Computed values

A neutral Si vacancy (site 6 of 8) in Pt5Ni3Si8 in Pm (32-atom cell, from the pure elements) was studied in optB88-vdW (remark: doubtful: it includes the strain energy of another functional's geometry), where its E_f equals 0.48 eV.
hexagonal Y3PtAl3Ge2 in P-62m was studied in MS1, where its near-Fermi-level density of states (DOS, window half-width ≈ 0.4 eV) equals 0.386 states/eV per atom.
Within GGA-PBEsol, a tantalum-on-zirconium substitution (TaZr) in tetragonal Zr4NiCu in I422 (1 out of 16) is found to have a substitution energy of 0.44 eV.
Within r2SCAN+D3(BJ)-ATM, PdAu3Al in C2/m is found to have a near-Fermi-level density of states (DOS, window half-width ≈ 0.2 eV) of 0.272 states/eV per atom.